{"compound": "MoVO5", "space_group": "Pnma, #62", "method": "DFT (r2SCAN)", "volumetric mass density [g/cc]": 4.05, "energy relative to competing phases [meV per atom]": 49, "cohesive energy Ec [eV atom⁻¹]": 5.78}
{"compound": "PaSr2N3", "space_group": "Fddd, #70", "system": "(1 0 3) surface plane", "method": "DFT (r2SCAN)", "E_surf [J/m^2]": 0.74}
{"compound": "Al3Cu2Gd3O12", "space_group": "Ia-3d, #230", "method": "r2SCAN+U", "rigidity modulus [GPa]": 89, "Young's modulus E [GPa]": 228}
{"compound": "YNaK2F6", "space_group": "P2_1/c, #14", "method": "r2SCAN+rVV10", "volume per atom [Å³/atom]": 16.0}
{"compound": "ScInO3", "space_group": "R-3", "method": "hybrid DFT (HSE06)", "E_form [eV atom⁻¹]": -2.65}
{"compound": "GeSO7Se", "space_group": "P-3, #147", "method": "r2SCAN+rVV10", "volume per atom [Å³/atom]": 12.3}
{"compound": "MnTiN2", "space_group": "Pna21", "method": "hybrid DFT (HSE06)", "calculated Eg^dir [eV]": 2.89, "volumetric mass density [g/cc]": 4.37, "energy relative to competing phases [meV per atom]": -46}
{"compound": "BaIr2Zn3", "space_group": "P6/mmm", "method": "DFT (r2SCAN)", "volumetric mass density [g/cc]": 10.45, "cohesive energy Ec [eV atom⁻¹]": 3.67, "N(EF) [per eV per atom]": 0.32}
{"compound": "Rh2YK3Te6", "space_group": "C2/m, #12", "method": "hybrid DFT (HSE06)", "calculated Eg^dir [eV]": 1.43, "calculated electronic band gap Eg with SOC included [eV]": 0.76}
{"compound": "NaSb2Te2", "space_group": "Immm", "method": "r2SCAN+rVV10", "energy relative to competing phases [meV per atom]": 49, "N(EF) [per eV per atom]": 0.16}
{"compound": "Sr5In3", "space_group": "I4/mcm", "system": "(001) surface", "method": "RPBE", "remark": "on the In side of (001), N next to Sr, H to In and Sr", "RPBE activation energy for NH3 dissociation from the gas phase [eV]": 0.40, "RPBE energy barrier for NH3 dissociation from the molecularly adsorbed state [eV]": 0.91, "RPBE energy of the NH3 dissociation transition state relative to the gas-phase molecule and clean surface [eV]": 0.4, "dissociative chemisorption energy of NH3 with fragments on neighbouring sites at the RPBE level [eV]": -0.69}
{"compound": "(C16H17ONSe)(C16H17O2N)", "space_group": "P1", "method": "evGW0", "calculated bandgap energy [eV]": 4.97}